Simulation summary

Q: What does DFT (r2SCAN) give for Ni on the Sr site in Aurivillius-phase SrBi2Ta2O9 [Cmc2_1, #36] (remark: this charge state isn't settled)?
A: The distance from the Ni atom to its nearest neighbour, O (charge -1) is 1.93 Å and the displacement of the Ni atom from the lattice site (charge -1) is 1.37 Å.

Task: estimate the DD-RSH-CAM result for Ni on the Zr site in tetragonal ZrO2.
Answer: distance from the Ni atom to its nearest neighbour, O (charge +1) 1.86 Å and displacement of the Ni atom from the lattice site (charge +1) 0.26 Å